| crystal | space group | theory | remark | result |
|---|---|---|---|---|
| Y2Zr2O7 | Fd-3m | r²SCAN | - | calculated smallest valence-to-conduction band gap at the same k-point 3.404 eV |
| PuRh3 | No. 221 | LDA (VWN) | doubtful | DOS within ~0.2 eV of EF 4.258 states/eV per atom |